r2SCAN+rVV10 predicts that perovskite BaTiO3 with 1 Zn for Ti and 2 La for Ba in 8 formula units (lowest arrangement found, stress-free, space group Cm) (remark: not checked against measurements) has an average Zn–ligand bond length of 2.097 Å, a minimum bond length around Zn of 2.079 Å, an effective coordination number (ECN) of zinc of 6, a largest deviation of Zn from its ideal lattice site of 0.09 Å and a largest deviation of O from its ideal lattice site of 0.16 Å.